Compound & Space group & System & Method & Remark & Result \\
\hline
(La, H) co-doped rutile TiO$_2$ (1 Ti-site La and 1 interstitial H in 16 f.u.) & - & most stable arrangement identified, P1 cell fully relaxed at 0 GPa & HSE06 on r²SCAN+rVV10 geometries & not checked against measurements; the rutile cell is partly reconstructed; the rutile cell can't hold a distortion that may lower it & calculated band gap 3.5 eV \\
ZrO$_2$ in the polar orthorhombic Pca2_1 structure with Si replacing 6.25% of the cations, the dopants filling adjacent (001) cation planes of the polar phase in turn & - & fully relaxed Zr$_{30}$Si$_2$O$_{64}$ supercell & r²SCAN+rVV10 & - & mass per unit volume 5.856 g/cm3; effective frequency of the polar lattice vibrations 292 cm-1 \\
NH adlayer on the Cu(111) surface & - & slab area 0.9 × 10⁻¹⁴ cm² per cell & optB88-vdW//rev-vdW-DF2 & - & E$_{form}$ per adsorbate (mean, 1.1 nm⁻², reference states NH$_3$(g), H$_2$(g)) 0.66 eV; E$_{form}$ per adsorbate (mean, 4.4 nm⁻², reference states NH$_3$(g), H$_2$(g)) 0.66 eV \\
wurtzite AlN & P6$_3$mc & phosphorus incorporated on the nitrogen sublattice, charge +1, spin 1/2, about C3v symmetry, nucleus: N with 4 Al at 1.88 to 1.91 Å, 3.15 Å from the atom with the most spin, mean of 3 alike & HSE & - & atomic p spin population ρ$_p$ (PAW sphere) 0.031 electrons \\
W(110) surface carrying 4.7 adsorbed hydrogen atoms per nm², with no termination before adsorption & - & periodic surface cell, 0.85 nm² in area & r²SCAN+rVV10 & - & broken backbonds per supercell 0.0 \\
ZnO(10-10) (wurtzite, P6_3mc, bare surface) & - & reaction Zn* + SiF4(g) → [1 Si in Zn's place, with 2 F adsorbed]* + ZnF2(g) at a top Zn atom (originally bonded to 3 O), periodic surface cell, 1.34 nm² in area & r²SCAN+rVV10 & not checked against measurements & ΔE of the conversion reaction 0.75 eV \\
free pair of neutral nickel and selenium atoms & - & vs. E$_{cm}$, classical scattering on the repulsive part of V(r), lowest state found & scalar-relativistic MP2 & not checked against measurements; less sure, as one determinant describes the pair poorly & momentum-transfer cross section at 100 eV 3.54 Å² \\
bixbyite O$_3$Y$_2$ & - & zirconium incorporated on the yttrium sublattice, 8a site, CN = 6 (O), d$_{avg}$ = 2.28 Å & r²SCAN & this charge state isn't settled & r$_{min}$(Zr–O), charge state q = 0 2.22 Å; Zr off-site displacement, q = 0 0.01 Å \\
AlH2Cp adsorbed on Al-terminated Al3Ta(110) & - & - & r²SCAN+rVV10//rev-vdW-DF2 & the same calculation in rev-vdW-DF2 missed its lab check & formation energy (against AlH2Cp(g)) -2.74 eV; formation energy w.r.t. Al(s) + CH$_4$(g) + H$_2$(g) 4.67 eV \\
cuprite (Cu$_2$O) & - & zinc incorporated on the copper sublattice, energetically preferred configuration in each charge state & r²SCAN & not checked against measurements & relaxation volume for q = -1, E$_F$ at the VBM 3.0 Å3; ΔV$_{rel}$ (q = -1, E$_F$ = E$_C$) 0.1 Å3; lowest (most negative or least positive) strain derivative of the formation energy among defect orientations, (001) biaxial tension, charge state -1, Fermi level at the valence band maximum -31 meV/%; upper bound over defect orientations of the formation energy change per unit tensile biaxial strain in the (001) plane, charge -1, Fermi level at VBM 7 meV/%; minimum ∂E$_{form}$/∂ε over orientations, uniaxial tension along [110] with lateral relaxation, charge state -1, Fermi level at E$_v$ -17 meV/%; upper limit over orientations of the formation energy vs. tensile strain slope, uniaxial stress along [110], charge -1, Fermi energy at the valence band edge 5 meV/% \\
reaction tmeda* → CH3N(CH2)CH2CH2N(CH3)CH3* + H* on Al/Co-terminated CoAl(110) & - & tmeda: tetramethylethylenediamine & RPBE//rev-vdW-DF2 & - & saddle-point energy with respect to the gaseous reactant 1.05 eV \\
F atom transfer from adsorbed SiClF$_2$ to the Si-terminated (112) surface of tetragonal MoSi$_2$, leaving SiClF* & - & - & harmonic transition-state theory on rev-vdW-DF2 & this method missed its lab check on barriers; the saddle has no imaginary mode on a rigid slab & log10 of the forward rate constant in s⁻¹ at 200 °C 8.1; log10 of the forward rate constant in s⁻¹ at 300 °C 8.8; log10 of the forward rate constant in s⁻¹ at 400 °C 9.3; log10 of the reverse rate constant in s⁻¹ at 300 °C, per site at unit coverages 8.1 \\
the 180° domain wall on (31-40) in wurtzite CdS & - & an IDB* with a kink every 3½ cells, whose step moves those kinks & r²SCAN & not checked against measurements & wall energy 115.8 mJ/m²; domain-wall sideways-motion barrier per unit area (entire wall advancing one step) 45.2 mJ/m²; ΔP across the domain wall 104.7 μC cm⁻² \\
a-InGaZnO$_4$ obtained at a quenching rate of 3 K ps⁻¹ & - & O atom (bonded to 1 In, 1 Ga and 1 Zn; 2.74 Å from the defect) at an O vacancy (charge 0; the missing O was bonded to 2 Ga and 1 Zn; nearest metals Ga at 1.4 Å, Zn at 1.4 Å, Ga at 2.1 Å, Zn at 3.5 Å and Zn at 3.6 Å) & LAK on r²SCAN geometries & such values missed their lab check; a learned potential made the glass & C_Q(¹⁷O) 4.96 MHz \\
N$_2$H$_4$/Rh(111) & - & - & detailed balance with unit sticking on rev-vdW-DF2 & this method missed its lab check on binding energies & base-10 logarithm of the desorption rate constant in s⁻¹ at 200 °C 1.1; base-10 logarithm of the desorption rate constant in s⁻¹ at 300 °C 3.8; base-10 logarithm of the desorption rate constant in s⁻¹ at 400 °C 5.7 \\
CHCHC(C)O* → CCHC(C)O* + H* on Mo(321) & - & - & harmonic transition-state theory on optB88-vdW//rev-vdW-DF2 & the same calculation in rev-vdW-DF2 missed its lab check on barriers & log10 of the forward rate constant in s⁻¹ at 200 °C 8.4; log10 of the forward rate constant in s⁻¹ at 300 °C 9.3; log10 of the forward rate constant in s⁻¹ at 400 °C 9.9; log10 of the reverse rate constant in s⁻¹ at 300 °C, per site at unit coverages 5.4 \\
the gas-phase reaction AlCl2(OSiH3) → AlCl(OSiH3) + Cl & - & - & a collision-limit estimate on ωB97M(2)//PBE0-D3(BJ) & not checked against measurements & upper-bound log10 k(p→∞) at 200 °C, with k in s⁻¹ -36.0; upper-bound log10 k(p→∞) at 300 °C, with k in s⁻¹ -26.7; upper-bound log10 k(p→∞) at 400 °C, with k in s⁻¹ -20.1 \\
bare TiN(100) & - & surface Ti atom (bonded to 5 N, and to C of the adsorbate; 0.1 Å above the adsorbate-free surface's top heavy atom) beside intact adsorbed Mo(CO)6, coverage 0.86 per nm² & r²SCAN+rVV10 & - & length of the shortest titanium–nitrogen bond 2.15 Å; largest bond length d(Ti–N) 2.21 Å; r(Ti_surf–C_ads) 2.12 Å \\
Ge-alloyed polar Pca2₁ Hf$_{0.5}$Zr$_{0.5}$O$_2$ with Ge on 6.25% of cation sites & - & (001) thin film, in-plane biaxial strain 0%, one Hf$_{15}$Zr$_{15}$Ge$_2$O$_{64}$ quasirandom supercell, homogeneous ferroelectric switching with the path passing through the tetragonal polymorph & r²SCAN+rVV10 & not checked against measurements; the tetragonal structure is distorted & activation barrier for ferroelectric switching 34.6 meV per formula unit; energy offset of the reversed-polarization state from the starting state, without dopant migration 9.9 meV per formula unit; P$_s$ = ΔP/2 along the c axis 44.8 μC cm⁻² \\
As dangling-bond defect (Ga2In back-bonded) in the near-interface region of the Al$_2$O$_3$/In$_{0.5}$Ga$_{0.5}$As(110) stack & - & 1.0 Å inside In$_{0.5}$Ga$_{0.5}$As from its lower (110) interface with Al$_2$O$_3$ (interface 2) & TASK & one site in one model; one charge is only metastable; the same calculation in HSE06 failed its lab check on Si and SiC & thermodynamic charge-state transition energy (0/-1) from the valence band top of In$_{0.5}$Ga$_{0.5}$As -0.20 eV \\
amorphous TiO2 with 4.1 OH per nm² & - & HfCl4 adsorbed on a full inhibitor layer of pyridine (bound by pyridine + H* → C5H6N*; 1.4 per nm²), less one molecule per cell,, 1.46 nm² cell & HSE06-D3(BJ)//r²SCAN+rVV10 & not checked against measurements; one patch of a glass that a learned potential made & non-dissociative adsorption energy (negative if bound) -2.67 eV \\
(W, N) co-doped anatase TiO$_2$ (1 W_Ti + 2 N_O in 8 f.u.) & - & stress-free, lowest-energy arrangement identified & LDA & the same calculation in r2SCAN+rVV10 missed its lab check; these methods wrongly put other TiO2 phases below rutile & ΔE vs. rutile -44.9 meV per formula unit \\
substrate-free ultrathin HfO$_2$ film (polar orthorhombic Pmn21 parent phase, (011) orientation, 5 cation layers) & - & indices based on a 3.4 × 5.1 × 3.8 Å unit cell, +1.5% in-plane biaxial strain, no adsorbates & LDA on r²SCAN+rVV10 geometries & not checked against measurements & parent-crystal energy at the film's strain, referenced to the bulk monoclinic P21/c phase at zero strain 132.2 meV per cation; vacuum level of the positively polarized surface relative to the negatively polarized surface 0.00 eV \\
cubic CLuRh$_3$ & Pm-3m & r2SCAN-relaxed structure & HSE06 + Boltzmann transport with a constant mean free path & not checked against measurements & transverse orbital magnetoresistance Δρ/ρ at Bλ = 100 T nm (averaged over three axes) 1.1 %; transverse orbital magnetoresistance Δρ/ρ at Bλ = 1000 T nm (averaged over three axes) 69 %; orbital Δρ$_∥$/ρ$_0$ averaged over three axes at Bℓ = 100 T·nm 0.098 %; orbital Δρ$_∥$/ρ$_0$ averaged over three axes at Bℓ = 1000 T·nm 1.0 % \\
an isolated pair of neutral H and V atoms & - & lowest electronic state found, relative to the separate atoms & scalar-relativistic ωB97M-V & not checked against measurements & E$_{int}$ at R = 1.2 Å -0.253 eV; E$_{int}$ at R = 1.3 Å -1.331 eV \\
gas-phase oxidative addition Ir(MeCp) + H2O → IrH(MeCp)(OH) & - & - & ωB97X-D3(BJ) & - & product O-H distance for the bond that was broken 2.43 Å; BO_Mayer(O–H) of the broken bond in the product 0.00; newly formed Ir–O bond distance in the product 1.92 Å; Mayer bond order of the product's new iridium–oxygen bond 1.00; newly formed Ir–H bond distance in the product 1.61 Å; Mayer bond order of the product's new iridium–hydrogen bond 0.95 \\
an isolated pair of neutral F and Sc atoms & - & lowest electronic state found, relative to the separate atoms & scalar-relativistic ωB97M-V & not checked against measurements & E$_{int}$ at R = 0.125 Å 9526.1 eV; E$_{int}$ at R = 0.15 Å 6978.2 eV; E$_{int}$ at R = 0.2 Å 4046.1 eV; E$_{int}$ at R = 0.25 Å 2524.2 eV; E$_{int}$ at R = 0.3 Å 1678.8 eV; E$_{int}$ at R = 0.35 Å 1180.7 eV \\
pristine Ru(0001) & - & tetrakis(dimethylamido)hafnium adsorbed on a full inhibitor layer of 3-hexyne (bound by hexyne → C6H9* + ½ H2; 3.2 per nm²), supercell area 1.57 nm², p$_{gas}$ = 10 Pa & transition-state theory on r²SCAN+rVV10 & not checked against measurements; with estimated vibrations & common logarithm of the fraction of sites occupied by the intact molecule at equilibrium at 250 °C, disregarding reactions -7.6 \\
amorphous In-Ga-Zn oxide (In:Ga:Zn = 1:3:2) & - & O atom (bonded to 2 In and 1 Ga; 2.46 Å from the defect) at interstitial H (charge +1; as a hydroxyl; nearest metals Zn at 2.4 Å, Zn at 2.5 Å, In at 2.6 Å, Ga at 2.6 Å and In at 2.7 Å) & r²SCAN & such values missed their lab check; a learned potential made the glass; the sign means little, as η is near 1 & C_Q(¹⁷O) 5.05 MHz; quadrupolar asymmetry parameter η$_Q$ 0.90 \\
a-Ta$_2$O$_5$ with a surface OH coverage of 4.7 per nm² & - & reaction O-[C3H9Si]* + Hf(NMe2)4 → O-Hf(NMe2)3* + [C3H9Si]NMe2 (Hf(NMe2)4 = tetrakis(dimethylamido)hafnium) at a full inhibitor layer of (dimethylamino)trimethylsilane (bound by SiMe3(NMe2) + H* → SiC3H9* + C2H7N; 3.9 per nm²), supercell area 1.27 nm², p$_{gas}$ = 10 Pa & transition-state theory on ωB97M-V//r²SCAN+rVV10 & not checked against measurements; from a constrained structure, not a true saddle; one patch of a glass that a learned potential made; the final products' energy is unknown; the slab has a lower form; with estimated vibrations & log10(r$_{net}$ / s⁻¹) per site at 150 °C, competing reactions neglected -35.3; log10(r$_{net}$ / s⁻¹) per site at 250 °C, competing reactions neglected -29.9; log10(r$_{net}$ / s⁻¹) per site at 350 °C, competing reactions neglected -26.2 \\
initial complex formed between AlH(CH$_3$)$_2$ and N$_2$H$_4$ in the gas phase before protolytic cleavage to AlH(NH$_2$NH)(CH$_3$) and CH$_4$ & - & singlet state & ωB97X-D3(BJ) & - & length of the Al–C bond that is cleaved in the reaction 1.98 Å; aluminum-carbon bond order from Mayer analysis for the bond that the reaction breaks 1.03; length of the H–N bond that is cleaved in the reaction 1.02 Å; hydrogen-nitrogen bond order from Mayer analysis for the bond that the reaction breaks 0.95; Al-N internuclear distance for the bond formed in going from reactants to products 2.08 Å; Mayer bond order for the aluminum–nitrogen bond established in the course of the reaction 0.49 \\
OH-terminated amorphous SiO$_2$ (4.1 OH nm⁻²) & - & band of the Si-O stretch of O bonded to Hf and Si (mixed with the antisymmetric Hf-O stretch of O bonded to Hf and Si; the 3rd highest in wavenumber of 3 such; one mode per cell) at the reacting site after the step O-H* + (O)2HfCl2* → (O)3HfCl* + HCl (earlier: HfCl4 binds at O-H and loses Cl as HCl, then the grafted group loses Cl as HCl to another O-H), computational cell 1.5 nm² in area & r²SCAN+rVV10 & one small patch, and a learned potential made the glass; the product may have lower forms & mean bond distance of the stretching bonds 1.626 Å; Cartesian spring constant between the bonded atoms along the internuclear axis 23.6 eV/Å²; portion of the band attributable to the stated motion 70 % \\